Calculated properties

Calculations on h-magnesia (space group P6₃/mmc, #194) with PBEsol yield a ρ_calc of 3.026 g cm⁻³, an avg. NN distance r_NN of 2.016 angstrom, a length of lattice vector a of 3.491 angstrom, a c of 4.189 angstrom and a minimum Mg–neighbor distance d_min of 2.016 angstrom. Measurements on MgO (Fm-3m) find a density of 3.58 g/cm³ (Irtran 5).
Calculations on Nb₃W₂ (space group Fmmm, #69) with PBEsol yield an atomic volume of 16.6 Å3/atom.
Calculations on Ca₄Fe₆O₁₆W (space group Fmm2, #42) with r2SCAN yield a total magnetic moment per atom of 0.00 μB per atom.
Calculations on S₄SnZr (space group Imma, #74) with PBEsol yield an atomic volume of 23.0 Å3/atom.